1. SiI3(a) → SiI2(a) + I(a) on the Si-terminated (10-12) face of TaSi2: harmonic transition-state theory on RPBE//rev-vdW-DF2 lg(k_fwd/s⁻¹) at 200 °C 11.5, lg(k_fwd/s⁻¹) at 300 °C 11.7, lg(k_fwd/s⁻¹) at 400 °C 11.8
2. silylated SiO2 (α-cristobalite, (101) face) with 2.4 –OSi(CH₃)₃ and 2.4 residual OH per nm², B atom (bonded to 3 Cl, and to O of the surface) of intact adsorbed BCl3, adsorption density 0.61 nm⁻²: PBEsol ΔSCF on r2SCAN+rVV10 geometries (remark: its lab check passed, but had no case like this; one of several forms of this termination; at best metastable, as a reacted form is lower) B 1s BE (vs. E_vac of the adsorbate-free surface, one-point calibration to experiment) 198.32 eV
3. Zn-doped tetragonal (P42/nmc) ZrO2 with Zn on 3.12% of cation sites and compensating vacancies on 1.56% of O sites, in-plane lattice fixed to the polar phase's (001) plane at -2% biaxial strain, most stable orientation of this phase, one Zr31ZnO63 special quasirandom structure: DFT (PBEsol) (remark: the same calculation in r2SCAN+rVV10 missed its lab check) mean static relative permittivity at constant strain 47.6, static relative permittivity perpendicular to the film (constant strain, fourfold axis normal to the film) 20.1, lowest principal low-frequency permittivity at constant strain, electronic plus ionic 20.1, ε2^S (static, ε1^S ≤ ε2^S ≤ ε3^S, principal values) 54.7, largest principal static dielectric constant at fixed strain 68.1
4. the Si-terminated fluorite CoSi2(111) / 3.3 F atoms per nm² / Si-terminated fluorite CoSi2(111) junction, listed from the bottom up, close-packed rows parallel, the two leads aligned: r2SCAN + Landauer transport (remark: this method missed its lab check on sharp joins of pure metals; an idealized interface; may not be converged) RA 1.26 fΩ m², average electron reflection coefficient 51.1 %, ballistic Landauer conductance per unit area 0.4051 ×10¹⁵ S/m²
5. unsupported 8-cation-layer (110) slab cleaved from ferroelectric o-Hf0.5Zr0.5O2 (Pca21), bare slab in a 2×1 supercell, with c as the polar axis and Hf planes alternating with Zr planes: r2SCAN+rVV10 (remark: not checked against measurements) out-of-plane distance between metal-ion layers 1 and 2, numbered from each free surface and averaged over the two 1.296 Å, out-of-plane distance between metal-ion layers 2 and 3, numbered from each free surface and averaged over the two 2.226 Å, out-of-plane distance between metal-ion layers 3 and 4, numbered from each free surface and averaged over the two 1.483 Å, out-of-plane distance between metal-ion layers 4 and 5, numbered from each free surface and averaged over the two 2.130 Å
6. transition state of the gas-phase ligand metathesis of RuF5 with Si2H6 yielding RuHF4 and SiH3SiH2F, quartet path: ωB97X-D3(BJ) imaginary frequency magnitude 265 cm^-1, d(Ru–Si) of the additional bond between the reactants 2.89 Å, Mayer bond index of the additional Ru–Si bond joining the two reactants 0.22, Hirshfeld fragment charge (first reactant) -0.16 e, summed atomic spin populations Σρ_spin of the reactant 1 fragment 3.00
7. amorphous Si3N4 with 4.3 NH2 and 4.3 NH per nm², intact adsorbed MgCp2, coverage 0.86 per nm²: r2SCAN on r2SCAN+rVV10 geometries (remark: one small patch, and a learned potential made the glass; the surface is metastable, as it has a lower form; partly dissociated, with a bond stretched by over 18%) vacuum-level shift upon adsorption (vs. the adsorbate-free surface) 1.32 eV
8. hafnium nitride HfN (Fm-3m, No. 225), zinc diffusion via vacancies, at a Hf lattice site with a paired Hf vacancy, rich limits bounded by the pure elements or by spontaneously forming vacancies, no competing compounds included: r2SCAN meta-GGA (remark: this method missed its lab check; diffusion in real samples may be far faster) Hf-rich activation energy for diffusion via equilibrium vacancies 4.64 eV, N-rich activation energy for diffusion via equilibrium vacancies 3.76 eV
9. layered hexagonal GaN co-doped with 8.33 cat% Sr and 8.33 cat% Ti, held flat, fully relaxed, single Ga40Sr4Ti4N48 SQS: HSE06 on r2SCAN+rVV10 geometries (remark: not checked against measurements) energy above the wurtzite phase 401.1 meV per formula unit
10. aluminum nitride AlN (P6_3mc, No. 186), wurtzite phase, under pure shear stress on the (0001) plane in the [1-100] direction: r2SCAN meta-GGA shortest Al–N bond length at peak stress among bonds present in the unstrained crystal 1.85 Å, maximum Al–N bond length at peak stress (bonds as defined in the unstrained crystal) 1.97 Å
11. amorphous In-Ga-Zn oxide (In:Ga:Zn = 1:3:2), O atom (bonded to 1 Ga and 3 Zn at 1.81 to 2.04 Å), defect-free, quenched sample 4: LAK on r2SCAN geometries (remark: such values missed their lab check; a learned potential made the glass; the sign means little, as η is near 1) nuclear quadrupole coupling constant C_Q of ¹⁷O 2.62 MHz
12. ion-pair production in the gas phase (e + ReBr4 → ReBr3⁺ + Br⁻ + e): B2GP-PLYP-D3(BJ)//ωB97X-D3(BJ) (remark: not checked against measurements) thermodynamic threshold energy at 0 K 7.49 eV
13. W solute at the Cu(111)∥bcc-Ta(110) CSL interface, one impurity atom per 0.78 nm², near-coincidence match of 14:10 surface cells, in-plane rotation 10.2°, misfit accommodated by straining the tantalum 3.1% and -2.7%: DFT (PBEsol) (remark: the same calculation in r2SCAN missed its lab check; an idealized interface, with no sites tried inside the Ta; the conductor would break within itself first) change in Griffith work of interfacial separation per solute atom (Rice-Wang, negative if embrittling), solute on the tantalum fracture surface 1.14 eV
14. initially bare Al(110), after adsorbing 8.9 F per nm², reaction 1/2 F2(g) → F(surface), 0.90 nm² cell: rev-vdW-DF2//r2SCAN+rVV10 (remark: r2SCAN+rVV10 missed its lab check; a rebuilt layer, which a real surface needn't reach) mean energy of reaction for building up this coverage from zero -4.55 eV, coverage-averaged reaction energy, 6.7 nm⁻² → this coverage -4.52 eV
15. an isolated pair of neutral Ar atoms, lowest electronic state found, spin-unrestricted: scalar-relativistic r2SCAN number of spin-up minus spin-down electrons with the atoms 2 Å apart 0.00, number of spin-up minus spin-down electrons with the atoms 2.2 Å apart 0.00, number of spin-up minus spin-down electrons with the atoms 2.4 Å apart 0.00, number of spin-up minus spin-down electrons with the atoms 2.6 Å apart 0.00, number of spin-up minus spin-down electrons with the atoms 2.8 Å apart 0.00, number of spin-up minus spin-down electrons with the atoms 3 Å apart 0.00
16. monoclinic ZrO2 (P21/c), As on Zr's site, charge -1: HSE06 hybrid DFT As self-force constant along the softest principal axis 18.5 eV/Å², on-site force constant of As along the intermediate principal axis 21.7 eV/Å², on-site force constant of As along the stiffest direction 25.3 eV/Å²
17. the reaction SiI2* → SiI* + I* on Ru/Si-terminated CsCl-type RuSi(110): rev-vdW-DF2 Si-I bond length in the transition state (breaking bond) 2.65 Å, magnitude of the TS imaginary frequency with the slab atoms held fixed 17 cm^-1, net adsorbate charge at the transition state from Bader analysis 0.10 e, ZPVE correction to the forward barrier height 0.01 eV
18. decomposition of adsorbed cyclo[CH2CH2CHCHCH] to adsorbed cyclopentadiene and adsorbed H on Ru(0001): harmonic transition-state theory on RPBE//rev-vdW-DF2 lg(k_fwd/s⁻¹) at 200 °C 10.0, lg(k_fwd/s⁻¹) at 300 °C 10.6, lg(k_fwd/s⁻¹) at 400 °C 11.0, 300 °C reverse rate constant per site at unit coverages, log10(k/s⁻¹) 6.5
19. amorphous InGaZnO4 (cooled at 270 K/ps), Ga atom (neighbours O at 1.81, 1.87 and 1.92 Å; H at 1.62 Å; nearest metal Zn at 2.68 Å; 1.62 Å from the defect) at an O vacancy holding one H (charge -1; as H on metal; the missing O was bonded to 1 In, 1 Ga and 2 Zn; nearest metals Zn at 1.7 Å, Zn at 1.8 Å, Ga at 1.8 Å, In at 2.6 Å and Zn at 3.3 Å): LAK on r2SCAN geometries (remark: such values missed their lab check; a learned potential made the glass; it may ionize in a larger cell; metals trap two of the electrons, and in HSE06 such forms are almost never as stable as charge +1) ⁷¹Ga NMR quadrupolar coupling parameter C_Q 19.7 MHz, asymmetry parameter η of the electric field gradient tensor 0.74
20. second activated complex formed as HCl splits the indium–arsenic bond of In(OH)2(H2O)-AsH2 (a cluster mimicking InAs) in aqueous solution, 3 further explicit waters, etchant at 1 mol/L, its parts already together, a path on which the metal first binds the new group; at this point: H transfer: B3LYP-D4/C-PCM In–As(leaving group) distance 2.597 Å, imaginary frequency magnitude 952 cm^-1
21. aqueous-phase silicon–nitrogen bond hydrolysis assisted by H3PO4 in silicon nitride modeled as the Si(NH2)2(OH)-NHSiH3 cluster, associative pathway, 3 additional explicit waters, etchant concentration 1 mol/L: LC-ωPBE-D3(BJ)/SMD//B3LYP-D4 (remark: this method missed its lab check; probably overstates the barrier, as another protonated group would leave first; ωB97M-V's Si-N barriers are far below those from measured etch rates) Gibbs free energy barrier at 25 °C (largest rise from the reactants or any preceding minimum) 48.0 kJ/mol, log₁₀(k_TST/s⁻¹) per bond (25 °C, [etchant] = 1 M) 4.4
22. amorphous In-Ga-Zn-O (In:Ga:Zn = 10:1:1), O atom (bonded to 2 In and 1 Zn; to 3 In and 1 Zn without the defect; 1.85 Å from the defect) at interstitial H (charge -1; as a hydroxyl; nearest metals In at 2.6 Å, Zn at 2.6 Å, In at 2.7 Å, In at 2.8 Å and Zn at 2.9 Å): r2SCAN meta-GGA (remark: not checked against measurements; a learned potential made the glass; it may ionize in a larger cell; metals trap two of the electrons, and in HSE06 such forms are almost never as stable as charge +1; without the cell's charged background, about 0.2 eV higher per unit of positive charge; with the core hole its sign may differ) initial-state chemical shift of the O 1s binding energy from its mean in the defect-free film -0.24 eV, initial-state O 1s core-level shift (CLS) from the same atom's binding energy in the pristine structure -0.50 eV
23. fragmentation of SrCl into strontium and chlorine atoms in the vapor phase: B2GP-PLYP-D3(BJ)//ωB97X-D3(BJ) (remark: not checked against measurements) bond strength (BDE, 0 K) 4.27 eV
24. BN (F-43m, No. 216), Cu interstitial at the (111) ISF, charge state +1: PBEsol on r2SCAN geometries (remark: not checked against measurements) minimum segregation energy over sites in the planar fault, for the side of the polar fault on which the defect has the lower energy, negative if bound to the fault -0.742 eV
25. InAs (space group F-43m) doped with 5.6×10²⁰ cm⁻³ S occupying 3.12% of the As sublattice, regular array of uncharged dopant atoms, r2SCAN+rVV10-optimized cell of the undoped host, spin-orbit effects omitted: LAK on r2SCAN geometries (remark: not checked against measurements) EF − EC (rigid-band approximation, undoped host at the same electron concentration) 1.183 eV, g(EF) of the undoped host in the rigid-band model at equal electron concentration 3.2e+21 per eV per cm³
26. Si(GeH3)2(SiH3)-H + HF (Si-H cleavage in water, SiGe cluster model), associative pathway, 3 additional explicit waters, etchant concentration 1 mol/L: r2SCAN-D4/SMD//B3LYP-D4 (remark: this method missed its lab check) Gibbs free energy barrier at 25 °C (largest rise from the reactants or any preceding minimum) 80.8 kJ/mol, log₁₀(k_TST/s⁻¹) per bond (25 °C, [etchant] = 1 M) -1.4
27. clean GaN(10-10) slab, C atom (in CH3; bonded to 3 H, and to N of the surface) of reacted InMe3 (split into CH3In (on Ga and N), CH3 (on N) and CH3 (on Ga)), adsorption density 1.01 nm⁻²: r2SCAN+rVV10 (remark: other products may be lower) min. C-H bond distance 1.09 Å, distance from C to its farthest bonded H neighbor 1.11 Å, carbon–nitrogen bond distance to the surface 1.48 Å, height h above the top non-H atom of the adsorbate-free slab 1.4 Å
28. gas-phase dissociative electron attachment e⁻ + GaMe2(O2CH) → GaMe2 + O2CH⁻: ωB97M-V//ωB97X-D3(BJ) (remark: not checked against measurements) thermodynamic threshold energy at 0 K 1.62 eV
29. gas-phase dissociative electron attachment e⁻ + SiMe3(SH) → SiMe3 + SH⁻: CCSD(T)//ωB97X-D3(BJ) (remark: not checked against measurements) thermodynamic threshold energy at 0 K 1.79 eV
30. B-Ta2O5 (C2/c, No. 15), rhenium dopant on a tantalum site, using elemental reference phases for the atomic chemical potentials: HSE06 hybrid DFT (remark: a hybrid suits this metal reservoir poorly; not checked against measurements) formation energy in the -2 charge state with the Fermi level at the valence band maximum 13.17 eV, formation energy in the -3 charge state with the Fermi level at the valence band maximum 17.76 eV
31. regular Si–O bond near the interface between amorphous SiO2 and amorphous ZrO2 on top of it, 1.4 Å into the amorphous SiO2 from interface 1, total charge 0, reaction: Si-O + H2 → Si-H + H-O: HISS (remark: one path at one site in one model; not checked against measurements) forward energy barrier 4.17 eV
32. freestanding (111) film of orthorhombic TiO2 (brookite, space group Pbca) with a thickness of 2 cation layers, orientation given in the axes of a 9.2 × 5.4 × 5.1 Å cell, both faces clean: r2SCAN+rVV10 (remark: not checked against measurements; the k-mesh can miss a band edge) ionization energy of the surface with the higher vacuum level 7.77 eV, surface ionization potential on the side where the vacuum level lies lower 7.66 eV, electron affinity (EA) at the higher-vacuum-level face 4.64 eV, χ (surface with lower E_vac) 4.53 eV, computed bandgap (counting any surface states) 3.13 eV